{"formula": "Sr3Ag4Al4", "sg": "I-43m", "xc": "DFT (r2SCAN)", "closest Ag–Al contact distance [Å]": 2.55, "closest Sr–Ag contact distance [Å]": 3.33}
{"formula": "RbPaAt6", "sg": "C2/m", "xc": "r2SCAN+rVV10", "closest Pa–At contact distance [Å]": 3.02, "closest Rb–At contact distance [Å]": 3.77}